DFT results

bare anatase TiO2(101), reaction Ta(NMe2)5 → Ta(NMe2)4* + NMe2* (dissociative adsorption), 1.16 nm² cell by r2SCAN+rVV10 (remark: this method missed its lab check on barriers; a lower path may exist; crowded by its periodic images) -> E_a from the adsorbed state 0.67 eV, apparent barrier referenced to separated reactants -0.85 eV, activation energy for the back reaction 0.73 eV, overall kinetic barrier (largest cumulative energy climb between any state and a later one) 0.67 eV
α-Al2O3 [R-3c], interstitial P atom (P_i), charge -1, no free-carrier scattering, 1e20 defects/cm³, 300 K, relaxation-time approximation by HSE06 (partly with r2SCAN force constants) + T-matrix and Boltzmann transport (remark: the same calculation in r2SCAN missed its lab check on dopants that give free carriers; the defect's scattering is probably a little low) -> phonon frequency f_50 at 50% of the accumulated κ_ph 3.6 THz, MFP at the 50% point of the phonon thermal conductivity accumulation function 38 nm
bare Pt(111), surface Pt atom (bonded to 9 Pt, and to C and Ni of the adsorbate; 0.1 Å above the adsorbate-free surface's top heavy atom) beside the adsorbed product of the step Ni(CO)4 → Ni(CO)3* + CO*, coverage 0.94 per nm² by r2SCAN+rVV10 (remark: the program warned about the relaxation's electronic state; the product may have lower forms) -> shortest Pt–Pt bond length 2.77 Å, max. Pt-Pt bond distance 2.88 Å, Pt–C bond length to the adsorbate 2.10 Å, Pt–Ni bond length to the adsorbate 2.59 Å
AlN (space group P63mc) doped with 1.3×10²¹ cm⁻³ C (2.78% of the Al sublattice), periodic array of neutral dopants, at the undoped r2SCAN lattice, site symmetry m, no spin-orbit coupling by TASK on r2SCAN geometries (remark: not checked against measurements) -> change in VBM energy due to doping, with the host atom cores as reference 0.058 eV, VBM spectral weight 79 %, C share of the VB edge 0.1 %, valence-band-edge spin splitting ΔE_v (minority − majority) 0.004 eV, doping-induced conduction band edge shift (aligned at the host cores) -0.255 eV, retained spectral weight at the conduction band minimum (CBM) 62 %
MoOF4* dissociation to MoOF3* + F* on C2H5/Mo(110) with 3.6 C2H5 species/nm², 1.12 nm² cell by optB88-vdW//rev-vdW-DF2 (remark: the same calculation in rev-vdW-DF2 missed its lab check on clean surfaces' barriers; the barrier may be too high, as the path starts above the reactants' lowest state) -> transition-state energy referenced to the vapour-phase reactant -3.17 eV, transition-state destabilization relative to the clean surface, both energies referenced to the gas (positive = less stable) 0.36 eV
a free-standing (0001) film of 7 cation layers cut from wurtzite (P63mc) ZnO, 2×2 cell, with 2 × (OH⁻ added on the positive face and H⁺ added on the negative face), doped with 1 Mg for Zn per 36 Å² cell, dopants in the middle layers by r2SCAN+rVV10 (remark: not checked against measurements) -> mean change on doping in the bond vectors of cation layer 1, counted from the polarization's positive face 0.00 Å, mean change on doping in the bond vectors of cation layer 2, counted from the polarization's positive face 0.00 Å, mean change on doping in the bond vectors of cation layer 3, counted from the polarization's positive face 0.01 Å, mean change on doping in the bond vectors of cation layer 4, counted from the polarization's positive face 0.01 Å, mean change on doping in the bond vectors of cation layer 5, counted from the polarization's positive face 0.01 Å, mean change on doping in the bond vectors of cation layer 6, counted from the polarization's positive face 0.00 Å
H at an interstitial site of a-InGaSnZnO (In:Ga:Sn:Zn = 2:1:1:2), 145-atom sample no. 6 by DD-PBE0 + transition-state theory with r2SCAN prefactors (remark: a learned potential made the glass; the activation energy is too high, to judge by measurements on In-Ga-Zn oxides) -> activation energy for defect diffusion (charge +1, 100–400 °C) 1.67 eV, base-10 logarithm of the diffusivity prefactor D_0 in cm²/s in the +1 charge state, 100–400 °C 0.1
heavily Cd-doped InAlP2 (P-4m2) with 6.25% substitution on the Al sublattice (6.8×10²⁰ cm⁻³), ordered alloy, periodic array of neutral dopants, at the undoped r2SCAN lattice, no spin-orbit coupling by r²SCAN (remark: the same calculation in HSE06 missed its lab check) -> calculated ΔE_g (undoped host, same hole density, jellium background) 0.028 eV, hole effective mass from the plasma frequency (undoped host in jellium, same p) 0.666 m_e, unscreened ħω_p (undoped host, same hole concentration in jellium) 1.19 eV
H–Si(100)(2×1) with one Si–H bond per dimer atom, band of the C-C stretch of CH3 bonded to C (mixed with the C-C stretch of CH2 bonded to C and Si; one mode per cell) at the reacting site after the step Si-H* + Si(nPr)Cl3 → Si-Si(nPr)Cl2* + HCl, 1.2 nm² cell by rev-vdW-DF2 (remark: the product may have lower forms) -> ν̃_harm 1019 cm^-1
trigonal Ta2N [P-31m], interstitial C atom (C_i), most stable site, C taken from diamond by r2SCAN+rVV10 on rescaled r2SCAN geometries (remark: not checked against measurements; the lowest interstitial has a host atom off its site, which may take a high barrier to reach; in the undisturbed crystal it would dissolve less, bind to vacancies more strongly and perhaps move faster) -> E_sol (no ZPE) -0.36 eV
the aqueous cleavage of the Ge-Ge bond of Ge(GeH3)(OH)2-GeH3 (a cluster model of germanium) by HF2⁻, 2 further explicit waters, etchant at 1 mol/L, direct path with no adduct by r2SCAN-D4/SMD//B3LYP-D4 (remark: this method missed its lab check; the change with temperature is unreliable; ωB97M-V's barriers for Ge and SiGe are far above those from measured etch rates) -> per-bond log10 TST rate (rate in s⁻¹) for 1 M etchant at T = 80 °C -4.7
nitrogen diffusion in the Ir lattice by RPBE (remark: the same calculation in r2SCAN missed its lab check) -> ΔE_m, N interstitial 2.01 eV
tetragonal perovskite BaTiO3, interstitial K atom (K_i) by HSE06 (remark: the perfect host is probably unstable at 0 K) -> d_NN(K–O) at q = +1 2.24 Å
H-terminated 3C-SiC(001)-(2×1), neutral O atom on C's site, 1.52 nm² cell by RPBE//r2SCAN+rVV10 (remark: r2SCAN+rVV10 missed its lab check; includes a rearrangement of the surface) -> layer-8-to-layer-2 segregation energy, negative if favored -0.46 eV, segregation energy from the eighth atomic layer to the fourth atomic layer (between the dimer rows) (negative if favourable) 0.16 eV, segregation energy from the eighth atomic layer to the fourth atomic layer (under a dimer row) (negative if favourable) 0.33 eV, energy of the substituent in layer 6 relative to layer 8 (negative if favourable) 0.05 eV
amorphous In-Ga-Zn oxide (In:Ga:Zn = 5:1:6), In atom (bonded to 6 O at 2.13 to 2.21 Å), defect-free, quenched sample 6 by r2SCAN with semicore states (remark: such values missed their lab check, which had only other elements; a learned potential made the glass) -> ¹¹⁵In quadrupolar coupling constant C_Q 123 MHz
hafnium-doped, cation-deficient Al0.75Sc0.25N, hexagonal BN-like polymorph with planarity enforced, 6.25% dopant and 2.08% compensating vacancies on cation sites, clamped to the wurtzite phase's (0001) plane at +1% biaxial strain, one quasi-random Al32Sc12Hf3N48 cell by r2SCAN+rVV10 -> Bader charge of Al (average) 2.52 e, Bader charge of Sc (average) 1.87 e, Bader charge of Hf (average) 2.33 e, Bader charge of N (average) -2.29 e
gas-phase formation of WBr4Cl and TiBrCl3 from WBr5 and TiCl4 via ligand exchange by transition-state theory with Eckart tunneling on ωB97M-V//ωB97X-D3(BJ) (remark: not checked against measurements; overstated, as the saddle lies below the reactants; strong spin-orbit coupling is left out) -> log₁₀ of the rate coefficient in cm³ molecule⁻¹ s⁻¹ at 100 °C in the high-pressure limit -14.5, log₁₀ of the rate coefficient in cm³ molecule⁻¹ s⁻¹ at 200 °C in the high-pressure limit -14.8, log₁₀ of the rate coefficient in cm³ molecule⁻¹ s⁻¹ at 300 °C in the high-pressure limit -15.0, log₁₀ of the rate coefficient in cm³ molecule⁻¹ s⁻¹ at 400 °C in the high-pressure limit -15.2
bare GaAs (110) substrate, surface Ga atom (bonded to 3 As, and to O of the adsorbate; 0.5 Å below the adsorbate-free surface's top heavy atom) beside intact adsorbed H2O2, coverage 0.74 per nm² by r2SCAN ΔSCF on r2SCAN+rVV10 geometries (remark: its lab check passed, but had no case like this; at best metastable, as a reacted form is lower) -> XPS chemical shift of Ga 2p3/2 from the substrate component 0.21 eV, initial-state contribution to the substrate-referenced gallium 2p3/2 binding-energy shift -0.13 eV, screening component of the substrate-referenced gallium 2p3/2 binding-energy shift 0.34 eV
wurtzite ZnO:Y with 4.17% cation-site substitution and 2.08% of cation sites vacant for charge compensation, stress-free, one quasi-random Zn45Y2O48 cell, single domain by r²SCAN (remark: not checked against measurements) -> elastic stiffness C11 192 GPa, elastic stiffness C12 117 GPa, elastic stiffness C13 102 GPa, elastic stiffness C33 207 GPa, elastic stiffness C44 37 GPa
amorphous gallium-zinc oxide (1:1 Ga:Zn), Ga atom (bonded to 5 O; 2.70 Å from the defect) at interstitial H (charge +1; as a hydroxyl; nearest metals Zn at 2.4 Å, Zn at 2.4 Å, Zn at 2.4 Å, Zn at 2.7 Å and Ga at 2.7 Å) by LAK on r2SCAN geometries (remark: such values missed their lab check; a learned potential made the glass) -> C_Q(⁷¹Ga) -19.6 MHz
product complex of the gas-phase ligand exchange Rh(hfac)(CO)2 + SiH3N(CH3)2 → Rh(N(CH3)2)(CO)2 + SiH3OC(CF3)(CHC(CF3)(O)), singlet; hfac: hexafluoroacetylacetonate by PBE0-D3(BJ)//ωB97X-D3(BJ) (remark: not checked against measurements) -> enthalpy minus the summed enthalpies of the isolated reactants, all at 298 K -26.9 kJ/mol
fluorinated m-HfO2(-111) (18.3 F/nm²), one impact of a neutral 25 eV Xe atom, incident along the normal, aimed at a point 0.1 Å from the highest Hf atom, on a line that passes 0.54 Å from F 1.8 Å above the top and 0.10 Å from Hf at the top, slab at 0 K, depths below the host's highest atom, negative above it by r2SCAN molecular dynamics (remark: the total energy wasn't well conserved; one trajectory, not a mean) -> E_k(slab) after 77.2 fs 9.49 eV, E_k(slab) after 104.1 fs 13.89 eV, E_k(slab) after 144.9 fs 8.11 eV, E_k(slab) after 186.9 fs 7.96 eV, E_k(slab) after 228 fs 7.69 eV, E_k(slab) after 270 fs 7.57 eV
substrate-free ZrO2 film with a thickness of 5 cation layers, cut parallel to the (111) plane of the polar Pca21 crystal, polar axis c, at -1.5% biaxial strain, with 1 × (OH⁻ added on the positive face and H⁺ added on the negative face) per 44 Å² cell by PBEsol on r2SCAN+rVV10 geometries (remark: not checked against measurements; the bare film is only metastable) -> formation energy per pair of surface charges from the clean film and H2O (negative when energetically favoured) -2.257 eV
amorphous indium-zinc oxide (5:1 In:Zn), O atom (bonded to 4 In; 3.49 Å from the defect) at an O vacancy holding one H (charge +1; as H on metal; the missing O was bonded to 3 In and 1 Zn; nearest metals In at 2.1 Å, In at 2.2 Å, In at 2.6 Å, Zn at 3.3 Å and In at 3.4 Å) by HSE06 on r2SCAN geometries (remark: such values missed their lab check; a learned potential made the glass) -> ¹⁷O QCC (C_Q) 1.75 MHz